## Ba8 O23 Zr8 (space group P4/mmm), without spin polarization
r²SCAN results
atomic volume: 15.2 Å^3/atom

## Ni1 Pa1 Sn1 (space group F-43m), (210) surface plane
r²SCAN results
surface energy σ: 1.58 J/m²

## Ag1 F2 Mn1 O4 Sb1 (space group P-1)
r2SCAN+U+rVV10 results
mass per unit volume: 6.26 g cm⁻³
E_compound − E_competing phases: 1 meV/atom
DOS(EF): 0.10 per eV per atom

## Mn1 O3 Po1 (space group Pnma)
r2SCAN+U results
bulk modulus B: 106 GPa

## Ni2Sc2Te5 (space group P-1)
r2SCAN+rVV10 results
calculated electronic band gap: 0.00 eV

## Na2 Se3 Sn2 (space group C2/c)
rev-vdW-DF2 results
ΔEf: -0.70 eV atom⁻¹

## ScBi (space group P63/mmc)
the learned potential PET-MAD, at its own relaxed structure and not DFT's results
mean atomic volume of the MLFF-optimized structure: 27.92 Å^3/atom
E_f (MLIP energies, MLIP-relaxed geometries): -0.836 eV atom⁻¹
machine-learned force field energy above the hull of competing phases at MLFF-optimised geometries: 23 meV/atom

## Hf1 Mn4 Si3 (space group Cmcm), element: N
r²SCAN results
average binding energy Eb of N inserted into the lattice voids: 1.32 eV
ΔV/V0 on N insertion: 2.8 %
energy above competing phases after full N insertion: 137 meV/atom
abs(ΔV)/number of N atoms inserted: 3 Å3

## Li2 Mn4 N3 Na1 S1 (space group P4mm)
r²SCAN results
atomic volume: 13.7 Å^3/atom

## As1 Fe5 N4 (space group I-4m2)
r2SCAN+rVV10 results
atomic volume: 12.2 Å^3/atom

## Mg1 O9 V3 (space group C2/c)
r²SCAN results
mass per unit volume: 2.58 g cm⁻³
E_compound − E_competing phases: 131 meV/atom
cohesive energy per atom: 5.57 eV atom⁻¹

## Li9Fe6Cr(PO4)8 (space group Pm), element: Li
r2SCAN+U results
average binding energy of lithium to the host lattice: 4.08 eV
V_avg for 100% Li extraction: 4.08 V
Li-induced volumetric strain with respect to the empty framework: 5.6 %
energy above the convex hull of competing phases for the host emptied of all lithium: 83 meV/atom
theoretical specific energy as a cathode material for lithium batteries: 815 Wh/kg

## Fe4 O9 Sr3 (space group Im-3)
r2SCAN+U, by a search for non-collinear orders results
total magnetization from a noncollinear calculation: 0.00 μB per formula unit

## In3 Lu2 P5 (space group R-3m)
r2SCAN+rVV10 results
mass per unit volume: 6.77 g cm⁻³
E_compound − E_competing phases: 211 meV/atom
cohesive energy per atom: 4.21 eV atom⁻¹
DOS(EF): 0.22 per eV per atom

## Ca2 Cu3 Nd2 O8 (space group I4/mmm)
r2SCANh results
remark: 4f levels left out
calculated minimum direct band gap: 2.13 eV

## Ga2HfTaN5 (space group Pmc21)
r²SCAN results
atomic volume: 12.2 Å^3/atom

## TiF3 (space group C2/c)
r2SCAN+U+rVV10 results
ΔEf: -3.68 eV atom⁻¹
experiment: TiF3 (R-3c): formation enthalpy = -1435 kJ/mol (298 K)

## Al4 Mg2 N8 Si1 Zr1 (space group Pm)
HSE results
calculated electronic band gap: 3.05 eV

## Bi1 O6 Sn1 Y1 (space group P2_1/c)
r2SCAN+rVV10 results
magnetic moment: 0.00 μ_B/atom

## ScHf2N (space group Immm)
r²SCAN results
mass per unit volume: 9.84 g cm⁻³
E_compound − E_competing phases: 127 meV/atom
cohesive energy per atom: 6.36 eV atom⁻¹
DOS(EF): 0.64 per eV per atom

## Co1 Ga2 Te6 V1 (space group P2/m)
r2SCAN+rVV10 results
remark: the magnetic order is undecided
maximum local magnetic moment: 2.27 μ_B
saturation magnetic polarisation Js: 0.00 T
absolute spin polarisation at the Fermi level: 0.00 %
magnetic energy difference ΔE = E_other − EFM (lowest-energy other order): -1 meV per magnetic atom

## Au2 In1 La1 O4 (space group P2/c)
r²SCAN results
ΔEf: -1.64 eV atom⁻¹

## Rb2TlBi2F10 (space group Pmmm)
r²SCAN results
shear modulus of elasticity: 25 GPa
Young modulus: 66 GPa

## Ag4 Ca3 Si3 (space group Immm)
r²SCAN results
mass per unit volume: 4.96 g cm⁻³
E_compound − E_competing phases: 64 meV/atom
cohesive energy per atom: 3.51 eV atom⁻¹
DOS(EF): 0.40 per eV per atom

## Co1 F3 O2 Sn2 (space group Pc)
r2SCAN+U+rVV10 results
ΔEf: -2.02 eV atom⁻¹

## S5 Sc2 Zn2 (space group Cc)
r2SCAN+rVV10 results
atomic volume: 20.4 Å^3/atom

## Ag1 B1 I4 (space group P-42c)
r²SCAN results
magnetic moment: 0.00 μ_B/atom

## Li25PdTe13 (space group Pmmm)
r²SCAN results
shear modulus of elasticity: 17 GPa
Young modulus: 43 GPa

## NiP (space group Pbca), (111) surface, no spin
r²SCAN results
surface energy σ: 1.29 J/m²

## Co3 Si1 (space group P6_3/mmc)
r²SCAN results
maximum local magnetic moment: 1.43 μ_B
saturation magnetic polarisation Js: 1.09 T
absolute spin polarisation at the Fermi level: 28 %
magnetic energy difference ΔE = E_other − EFM (lowest-energy other order): 15 meV per magnetic atom

## Li3Mg6Sb3N2 (space group P-3m1)
r2SCAN+rVV10 results
mass per unit volume: 3.68 g cm⁻³
E_compound − E_competing phases: 261 meV/atom
cohesive energy per atom: 2.93 eV atom⁻¹
DOS(EF): 0.30 per eV per atom

## Al1 Co4 Fe2 Ge1 (space group R-3m)
r²SCAN results
bulk modulus B: 209 GPa